monoclinic Hf-Ti-Ta-Cr compound HfTiTa<sub>2</sub>Cr<sub>2</sub> [#12] by SevenNet-0 (machine-learned potential) => energy of mixing from TiTaCr and HfTaCr in the Imma structure -2.067 meV/atom